GaAu2Zr (I4/mmm)
functional: DFT (PBEsol)
orientationally averaged ρλ figure of merit: 12.04 10⁻¹⁶ Ω m²
in-plane ρ0 × λ (⊥ c): 14.01 10⁻¹⁶ Ω m²
ρλ product along [001]: 9.387 10⁻¹⁶ Ω m²
Poisson's ratio (Hill): 0.416
polycrystalline longitudinal sound velocity: 3.689 km s⁻¹
isotropic aggregate VS: 1.396 km s⁻¹

ScRhCu2 (I4/mmm)
functional: DFT (PBEsol)
orientationally averaged ρλ figure of merit: 18.99 10⁻¹⁶ Ω m²
in-plane ρ0 × λ (⊥ c): 21.76 10⁻¹⁶ Ω m²
ρλ product along [001]: 15.14 10⁻¹⁶ Ω m²
Poisson's ratio (Hill): 0.311
polycrystalline longitudinal sound velocity: 5.384 km s⁻¹
isotropic aggregate VS: 2.817 km s⁻¹

AgCd2Nb (P4/mmm)
functional: DFT (PBEsol)
orientationally averaged ρλ figure of merit: 10.79 10⁻¹⁶ Ω m²
in-plane ρ0 × λ (⊥ c): 8.955 10⁻¹⁶ Ω m²
ρλ product along [001]: 18.30 10⁻¹⁶ Ω m²
Poisson's ratio (Hill): 0.364
polycrystalline longitudinal sound velocity: 4.125 km s⁻¹
isotropic aggregate VS: 1.909 km s⁻¹

CuIr2Ta (I4/mmm)
functional: DFT (PBEsol)
orientationally averaged ρλ figure of merit: 9.240 10⁻¹⁶ Ω m²
in-plane ρ0 × λ (⊥ c): 12.50 10⁻¹⁶ Ω m²
ρλ product along [001]: 6.075 10⁻¹⁶ Ω m²
Poisson's ratio (Hill): 0.323
polycrystalline longitudinal sound velocity: 4.939 km s⁻¹
isotropic aggregate VS: 2.523 km s⁻¹

La2PTe (R-3m)
functional: DFT (PBEsol)
orientationally averaged ρλ figure of merit: 22.55 10⁻¹⁶ Ω m²
in-plane ρ0 × λ (⊥ c): 19.05 10⁻¹⁶ Ω m²
ρλ product along [001]: 35.65 10⁻¹⁶ Ω m²
Poisson's ratio (Hill): 0.270
polycrystalline longitudinal sound velocity: 4.413 km s⁻¹
isotropic aggregate VS: 2.477 km s⁻¹

AuBa2Si (R3m)
functional: DFT (r2SCAN)
remark: doubtful: two programs disagree under PBEsol
orientationally averaged ρλ figure of merit: 32.48 10⁻¹⁶ Ω m²
in-plane ρ0 × λ (⊥ c): 24.43 10⁻¹⁶ Ω m²

hcp Cd (P6_3/mmc), -0.75% strain applied along the [11-20] axis
functional: DFT (r2SCAN)
remark: doubtful: two programs disagree under PBEsol
orientationally averaged ρλ figure of merit: 12.85 10⁻¹⁶ Ω m²

Pd2HfMg (P4/mmm)
functional: DFT (PBEsol)
orientationally averaged ρλ figure of merit: 9.363 10⁻¹⁶ Ω m²
in-plane ρ0 × λ (⊥ c): 10.17 10⁻¹⁶ Ω m²
ρλ product along [001]: 8.081 10⁻¹⁶ Ω m²
Poisson's ratio (Hill): 0.340
polycrystalline longitudinal sound velocity: 3.922 km s⁻¹
isotropic aggregate VS: 1.934 km s⁻¹

AgLa2Y (P4mm)
functional: DFT (PBEsol)
orientationally averaged ρλ figure of merit: 11.21 10⁻¹⁶ Ω m²
in-plane ρ0 × λ (⊥ c): 10.20 10⁻¹⁶ Ω m²
ρλ product along [001]: 13.98 10⁻¹⁶ Ω m²
Poisson's ratio (Hill): 0.269
polycrystalline longitudinal sound velocity: 3.017 km s⁻¹
isotropic aggregate VS: 1.696 km s⁻¹

ZnPtLa (P-6m2)
functional: DFT (PBEsol)
orientationally averaged ρλ figure of merit: 13.11 10⁻¹⁶ Ω m²
in-plane ρ0 × λ (⊥ c): 12.48 10⁻¹⁶ Ω m²
ρλ product along [001]: 14.59 10⁻¹⁶ Ω m²
Poisson's ratio (Hill): 0.427

Cu5Ca (F-43m), using the LaCu5 cell parameters
functional: DFT (PBEsol)
remark: doubtful: two programs disagree under PBEsol
orientationally averaged ρλ figure of merit: 12.93 10⁻¹⁶ Ω m²

GaPdNb (P-6m2)
functional: DFT (PBEsol)
orientationally averaged ρλ figure of merit: 16.26 10⁻¹⁶ Ω m²
in-plane ρ0 × λ (⊥ c): 21.53 10⁻¹⁶ Ω m²
ρλ product along [001]: 10.91 10⁻¹⁶ Ω m²
Poisson's ratio (Hill): 0.330
polycrystalline longitudinal sound velocity: 5.364 km s⁻¹
isotropic aggregate VS: 2.703 km s⁻¹

PtZn3 (P4/mmm)
functional: DFT (PBEsol)
orientationally averaged ρλ figure of merit: 9.428 10⁻¹⁶ Ω m²
in-plane ρ0 × λ (⊥ c): 10.55 10⁻¹⁶ Ω m²
ρλ product along [001]: 7.776 10⁻¹⁶ Ω m²
Poisson's ratio (Hill): 0.391
polycrystalline longitudinal sound velocity: 3.723 km s⁻¹
isotropic aggregate VS: 1.577 km s⁻¹

Zn2ScSi (P4/mmm)
functional: DFT (PBEsol)
orientationally averaged ρλ figure of merit: 13.14 10⁻¹⁶ Ω m²
in-plane ρ0 × λ (⊥ c): 11.83 10⁻¹⁶ Ω m²
ρλ product along [001]: 16.89 10⁻¹⁶ Ω m²
Poisson's ratio (Hill): 0.213
polycrystalline longitudinal sound velocity: 5.919 km s⁻¹
isotropic aggregate VS: 3.576 km s⁻¹

CuAgHf2 (P4mm)
functional: DFT (PBEsol)
orientationally averaged ρλ figure of merit: 12.26 10⁻¹⁶ Ω m²
in-plane ρ0 × λ (⊥ c): 11.05 10⁻¹⁶ Ω m²
ρλ product along [001]: 15.67 10⁻¹⁶ Ω m²
Poisson's ratio (Hill): 0.309
polycrystalline longitudinal sound velocity: 4.146 km s⁻¹
isotropic aggregate VS: 2.179 km s⁻¹

CdZr2N (R3m)
functional: DFT (PBEsol)
orientationally averaged ρλ figure of merit: 15.60 10⁻¹⁶ Ω m²
in-plane ρ0 × λ (⊥ c): 14.03 10⁻¹⁶ Ω m²
ρλ product along [001]: 20.07 10⁻¹⁶ Ω m²
Poisson's ratio (Hill): 0.279
polycrystalline longitudinal sound velocity: 5.367 km s⁻¹
isotropic aggregate VS: 2.970 km s⁻¹

PtRuW2 (I4/mmm)
functional: DFT (PBEsol)
orientationally averaged ρλ figure of merit: 9.139 10⁻¹⁶ Ω m²
in-plane ρ0 × λ (⊥ c): 8.414 10⁻¹⁶ Ω m²
ρλ product along [001]: 11.04 10⁻¹⁶ Ω m²
Poisson's ratio (Hill): 0.273
polycrystalline longitudinal sound velocity: 5.531 km s⁻¹
isotropic aggregate VS: 3.090 km s⁻¹

NiPtIrTa (I-4m2)
functional: DFT (PBEsol)
orientationally averaged ρλ figure of merit: 10.67 10⁻¹⁶ Ω m²
in-plane ρ0 × λ (⊥ c): 13.36 10⁻¹⁶ Ω m²
ρλ product along [001]: 7.613 10⁻¹⁶ Ω m²
Poisson's ratio (Hill): 0.305
polycrystalline longitudinal sound velocity: 5.061 km s⁻¹
isotropic aggregate VS: 2.682 km s⁻¹

CuAuTa (P-6m2)
functional: DFT (PBEsol)
orientationally averaged ρλ figure of merit: 14.50 10⁻¹⁶ Ω m²
in-plane ρ0 × λ (⊥ c): 28.17 10⁻¹⁶ Ω m²
ρλ product along [001]: 7.356 10⁻¹⁶ Ω m²
Poisson's ratio (Hill): 0.326
polycrystalline longitudinal sound velocity: 4.430 km s⁻¹
isotropic aggregate VS: 2.249 km s⁻¹

GaRhPdTi (I-4m2)
functional: DFT (PBEsol)
orientationally averaged ρλ figure of merit: 43.48 10⁻¹⁶ Ω m²
in-plane ρ0 × λ (⊥ c): 69.38 10⁻¹⁶ Ω m²
ρλ product along [001]: 24.90 10⁻¹⁶ Ω m²
Poisson's ratio (Hill): 0.346

ZnPt2Rh (I-4m2)
functional: DFT (PBEsol)
orientationally averaged ρλ figure of merit: 9.254 10⁻¹⁶ Ω m²
in-plane ρ0 × λ (⊥ c): 7.795 10⁻¹⁶ Ω m²
ρλ product along [001]: 14.79 10⁻¹⁶ Ω m²
Poisson's ratio (Hill): 0.354
polycrystalline longitudinal sound velocity: 4.609 km s⁻¹
isotropic aggregate VS: 2.192 km s⁻¹

NiRhMo2 (P4/mmm)
functional: DFT (PBEsol)
orientationally averaged ρλ figure of merit: 8.360 10⁻¹⁶ Ω m²
in-plane ρ0 × λ (⊥ c): 7.802 10⁻¹⁶ Ω m²
ρλ product along [001]: 9.757 10⁻¹⁶ Ω m²
Poisson's ratio (Hill): 0.305
polycrystalline longitudinal sound velocity: 6.404 km s⁻¹
isotropic aggregate VS: 3.391 km s⁻¹

RuTa2Zr (P4mm)
functional: DFT (PBEsol)
orientationally averaged ρλ figure of merit: 8.465 10⁻¹⁶ Ω m²
in-plane ρ0 × λ (⊥ c): 7.236 10⁻¹⁶ Ω m²
ρλ product along [001]: 12.82 10⁻¹⁶ Ω m²
Poisson's ratio (Hill): 0.324
polycrystalline longitudinal sound velocity: 4.763 km s⁻¹
isotropic aggregate VS: 2.431 km s⁻¹

NbTiP2 (P-3m1), using the TiWP2 cell parameters
functional: DFT (PBEsol)
remark: doubtful
orientationally averaged ρλ figure of merit: 11.41 10⁻¹⁶ Ω m²

AlAgTe2 (R-3m)
functional: DFT (PBEsol)
orientationally averaged ρλ figure of merit: 21.30 10⁻¹⁶ Ω m²
in-plane ρ0 × λ (⊥ c): 22.25 10⁻¹⁶ Ω m²
ρλ product along [001]: 19.63 10⁻¹⁶ Ω m²
Poisson's ratio (Hill): 0.330
polycrystalline longitudinal sound velocity: 3.875 km s⁻¹
isotropic aggregate VS: 1.951 km s⁻¹

MoWAl2 (P4mm)
functional: DFT (PBEsol)
orientationally averaged ρλ figure of merit: 13.59 10⁻¹⁶ Ω m²
in-plane ρ0 × λ (⊥ c): 11.39 10⁻¹⁶ Ω m²
ρλ product along [001]: 22.16 10⁻¹⁶ Ω m²
Poisson's ratio (Hill): 0.252
polycrystalline longitudinal sound velocity: 6.042 km s⁻¹
isotropic aggregate VS: 3.480 km s⁻¹

HfAuAl (P-6m2)
functional: DFT (PBEsol)
orientationally averaged ρλ figure of merit: 13.40 10⁻¹⁶ Ω m²
in-plane ρ0 × λ (⊥ c): 16.10 10⁻¹⁶ Ω m²
ρλ product along [001]: 10.04 10⁻¹⁶ Ω m²
Poisson's ratio (Hill): 0.287
polycrystalline longitudinal sound velocity: 4.387 km s⁻¹
isotropic aggregate VS: 2.398 km s⁻¹

Ir2HfLa (P4/mmm)
functional: SG4
orientationally averaged ρλ figure of merit: 9.803 10⁻¹⁶ Ω m²
in-plane ρ0 × λ (⊥ c): 10.39 10⁻¹⁶ Ω m²
ρλ product along [001]: 8.801 10⁻¹⁶ Ω m²
Poisson's ratio (Hill): 0.361
polycrystalline longitudinal sound velocity: 3.813 km s⁻¹
isotropic aggregate VS: 1.780 km s⁻¹

Ga3Sr (R-3m)
functional: DFT (PBEsol)
orientationally averaged ρλ figure of merit: 16.52 10⁻¹⁶ Ω m²
in-plane ρ0 × λ (⊥ c): 15.35 10⁻¹⁶ Ω m²
ρλ product along [001]: 19.51 10⁻¹⁶ Ω m²
Poisson's ratio (Hill): 0.306
polycrystalline longitudinal sound velocity: 3.680 km s⁻¹
isotropic aggregate VS: 1.944 km s⁻¹

ZrTiGe (P4/nmm)
functional: DFT (PBEsol)
orientationally averaged ρλ figure of merit: 12.45 10⁻¹⁶ Ω m²
in-plane ρ0 × λ (⊥ c): 9.627 10⁻¹⁶ Ω m²
ρλ product along [001]: 30.07 10⁻¹⁶ Ω m²
energy per atom referenced to the P-62m structure: 9.44 meV atom⁻¹
Poisson's ratio (Hill): 0.283
polycrystalline longitudinal sound velocity: 5.910 km s⁻¹

NbHfGe2 (R-3m)
functional: DFT (PBEsol)
orientationally averaged ρλ figure of merit: 14.67 10⁻¹⁶ Ω m²
in-plane ρ0 × λ (⊥ c): 13.70 10⁻¹⁶ Ω m²
Poisson's ratio (Hill): 0.318
polycrystalline longitudinal sound velocity: 4.801 km s⁻¹
isotropic aggregate VS: 2.481 km s⁻¹
θD^el: 313.3 K

La2PdCu (P4/mmm)
functional: DFT (PBEsol)
orientationally averaged ρλ figure of merit: 9.660 10⁻¹⁶ Ω m²
in-plane ρ0 × λ (⊥ c): 9.167 10⁻¹⁶ Ω m²
ρλ product along [001]: 10.83 10⁻¹⁶ Ω m²
Poisson's ratio (Hill): 0.398
polycrystalline longitudinal sound velocity: 3.264 km s⁻¹
isotropic aggregate VS: 1.344 km s⁻¹